r2SCAN+rVV10 run on Ca₂LaN (P4/nmm) finished: ωp = 2.93 eV, root-mean-square Fermi velocity = 4.20 ×10⁵ m/s, product of resistivity and mean free path = 26.8 ×10⁻¹⁶ Ω m², ωp,min = 1.42 eV, max. plasma freq. = 3.44 eV, figure of merit ρλ along the optimal transport axis = 19.7 ×10⁻¹⁶ Ω m²